initially bare Si(100), with buckled dimers (p(2×2)), then modified (added HCl: 3.4 per nm²), recoil ejection of H from the surface, kick along the outward normal to the H atom, which has 1 H-Si bond to the surface and lies 0.52 Å below the highest atom, 1.18 nm² cell at 0 K, one trajectory after a recoil of 3.722 eV by r2SCAN molecular dynamics => rise of the H (at 2.13 fs) 0.53 Å, rise of the H (at 4.94 fs) 1.05 Å, rise of the H (at 9.17 fs) 1.56 Å, rise of the H (at 15.22 fs) 2.05 Å